| crystal | symmetry | system | method | remark | result |
|---|---|---|---|---|---|
| HfO2 | Pca21 | C on O's site next to Ti on Hf's site, charge +1, spin 1/2, on the O site with 3 Hf at a mean 2.10 Å, about C1 symmetry, nucleus: Ti with 6 O at 1.92 to 2.20 Å and 1 C at 1.94 Å, part of the defect, 1.94 Å from the atom with the most spin | r2SCAN on HSE06 geometries | this charge is never the stable one; the electron may be partly the host's own | spin-up minus spin-down electron count in the atom's Voronoi cell 0.129 electrons |
| 4H-SiC | P63mc | Al on Si's site next to Si on C's site, 4H polytype, charge 0, spin 1/2, on the quasi-cubic site of C and the quasi-cubic site of Si, about C3v symmetry, nucleus: Si with 4 C at 1.90 Å, 3.2 Å from the atom with the most spin | HSE06 | - | spin-up minus spin-down electron count in the atom's Voronoi cell 0.004 electrons; net s-electron spin within the atom's projector augmented-wave sphere 0.003 electrons; N$_p$↑ − N$_p$↓ in the atom's PAW sphere -0.001 electrons |
| c-silicon | - | Ag$_\text{Si}$, charge +1, spin 1, about Cs symmetry, nucleus: Si with 4 Si at 2.35 to 2.36 Å, 6.79 Å from the atom with the most spin, mean of 5 alike | r2SCAN on HSE06 geometries | the ground state is unsure | spin-up minus spin-down electron count in the atom's Voronoi cell 0.032 electrons |